Simulation summary

With r²SCAN+D3(BJ)-ATM, we obtain for cubic LaAlO3 [Pm-3m] a mean clamped-ion dielectric constant of 4.451, a long-wavelength index of refraction (isotropic average) of 2.110 and a birefringence n$_{∥}$ − n$_{⊥}$ relative to the optic axis of 0.000. In the lab, LaAlO3 (phase not stated) shows an electronic permittivity of 4 and a refractive index of 4.98 (at 299792 nm, at 1 THz).
With DFT-PBEsol, we obtain for CuAlSTe [No. 9] (+3% biaxial strain in the (001) plane, other dimensions held) (remark: doubtful) a mean clamped-ion dielectric constant of 8.922 and a long-wavelength index of refraction (isotropic average) of 2.987.
With DFT-r2SCAN, we obtain for BaC$_{2}$N$_{2}$S$_{2}$ [No. 15] a mean clamped-ion dielectric constant of 3.139 and a long-wavelength index of refraction (isotropic average) of 1.772.
With DFT-r2SCAN, we obtain for GaBr$_{2}$I [No. 194] a mean clamped-ion dielectric constant of 4.750 and a long-wavelength index of refraction (isotropic average) of 2.179.
With r²SCAN+D3(BJ), we obtain for Ba$_{3}$Sc$_{4}$O$_{9}$ [No. 148] (remark: doubtful: the cell's symmetry or starting geometry may have kept it from a lower structure) a mean clamped-ion dielectric constant of 4.330.
With DFT-PBEsol, we obtain for Li$_{4}$TiSnO$_{6}$ [No. 12] a mean clamped-ion dielectric constant of 4.303 and a long-wavelength index of refraction (isotropic average) of 2.074.
Calculations on KRhTe2 [P-3m1] with r²SCAN+D3(BJ)-ATM (remark: doubtful) yield a mean clamped-ion dielectric constant of 12.62 and a long-wavelength index of refraction (isotropic average) of 3.553.
With DFT-PBEsol, we obtain for CuAl$_{3}$As$_{2}$Se$_{2}$ [No. 115] (remark: doubtful) a mean clamped-ion dielectric constant of 8.994, a directionally averaged lattice thermal conductivity κ$_{L}$ at room temperature of 10.84 W m-1 K-1, a κ$_{lat}$ ⊥ c at room temperature of 12.93 W m-1 K-1, a κ$_{L}$,c(300 K) of 6.657 W m-1 K-1, a κ$_{l}$,avg (300 K, no isotope scattering) of 11.01 W m-1 K-1 and a long-wavelength index of refraction (isotropic average) of 2.999.
Calculations on KNa$_{3}$Cu$_{2}$As$_{2}$ [No. 6] with DFT-PBEsol (remark: doubtful) yield a mean clamped-ion dielectric constant of 9.759 and a long-wavelength index of refraction (isotropic average) of 3.124.
Calculations on Al$_{2}$TeSe$_{4}$ [No. 87] with DFT-r2SCAN yield a mean clamped-ion dielectric constant of 7.577 and a long-wavelength index of refraction (isotropic average) of 2.753.
Calculations on CsLiHgTe$_{2}$ [No. 67] with DFT-r2SCAN yield a mean clamped-ion dielectric constant of 4.975 and a long-wavelength index of refraction (isotropic average) of 2.231.
Calculations on Sr$_{2}$Al$_{2}$Si$_{2}$P$_{3}$N$_{3}$ [No. 1] with DFT-r2SCAN yield a mean clamped-ion dielectric constant of 6.751 and a long-wavelength index of refraction (isotropic average) of 2.598.
With DFT (LDA), we obtain for BaCdS$_{2}$O$_{8}$ [No. 148] a mean clamped-ion dielectric constant of 2.975, a long-wavelength index of refraction (isotropic average) of 1.725 and a birefringence n$_{∥}$ − n$_{⊥}$ relative to the optic axis of -0.019.
With r²SCAN+D4, we obtain for K$_{4}$SiCN$_{4}$ [No. 12] a mean clamped-ion dielectric constant of 2.871 and a long-wavelength index of refraction (isotropic average) of 1.694.
With DFT-PBEsol, we obtain for CaZn$_{7}$O$_{8}$ [No. 156] (+0.75% biaxial strain in the (10-10) plane) (remark: doubtful) a mean clamped-ion dielectric constant of 4.849 and a long-wavelength index of refraction (isotropic average) of 2.202.
Calculations on tetragonal β-Bi$_{2}$O$_{3}$ with DFT-r2SCAN yield a mean clamped-ion dielectric constant of 5.717, a long-wavelength index of refraction (isotropic average) of 2.391 and a birefringence n$_{∥}$ − n$_{⊥}$ relative to the optic axis of 0.028. When Bi2O3 (α (bismite), P21/c) is measured, the refractive index is 2.42 (at 589 nm).